First-principles data

Crystal & Symmetry & System & Method & Result \\
\hline
Mn4Si3Ge & R3 & - & HSE06 hybrid DFT & mean density of states in a window of roughly ±0.4 eV centred on E$_{F}$ 0.280 states/eV per atom; spin polarisation of the electronic states near the Fermi level -16.51 %; maximum local spin moment 2.655 μ_B \\
TaSnSSe$_{3}$ & Pm, No. 6 & two-dimensional crystal, 2 monolayers & optPBE-vdW & theoretical bandgap energy 0.00 eV \\